First-principles data

CoZnB [P4/nmm] was studied in HSE06, where its calculated energy band gap equals 0.00 eV.